1. ordered MoS₁.₅Te₀.₅, 2D slab, in-plane εxx = εyy = -1.5%: r2SCAN ionization energy 5.45 eV
2. O₂PbSn, 2D slab: PBEsol ionization energy 4.43 eV